DFT results

According to r²SCAN, SnHf₃Sr₄O₁₂(010) [P1̄] (2 O termination above SrO, from the bulk band edges) has an EA of 1.7 eV.
At the r2SCAN+rVV10 level, tetragonal CaCl₂(100) (Cl termination above Ca, from the bulk band edges) shows an EA of 2.4 eV.
At the HSE06 level, the (100) surface of Ba2La(CO3)3F [P21/m] (ending in 2 O over O, from the bulk band edges) shows an EA of 0.3 eV.
At the HSE06 level, high-temperature Ru₂Ge₃(001) (Ru termination above 2 Ge, from the bulk band edges) shows an EA of 3.0 eV.